| compound | space group | method | remark | ΔE_f [eV/atom] |
|---|---|---|---|---|
| As3In7P4 | Cm | GGA-PBEsol | - | -0.2 |
| ZrTa5Ir2 | P-4m2 | GGA-PBEsol | - | -0.5 |
| Co3Cu2Ni2Ru | P-1 | r2SCAN meta-GGA | - | 0.1 |
| PdAu5In2 | Pbam | HSE06 hybrid DFT | doubtful: it includes the strain energy of another functional's geometry | -0.2 |
| Co3FeSn4 | Im-3m | SevenNet-0 (machine-learned potential) | - | 0.2 |
| SSb3Se2 | P1 | r2SCAN+D3(BJ) | doubtful: it includes the strain energy of another functional's geometry | -0.2 |
| AuCuLi8 | I41/a | GGA-PBEsol | - | -0.1 |
| C4HfNbV2 | R3m | DFT-LDA | doubtful: it includes the strain energy of another functional's geometry | -0.6 |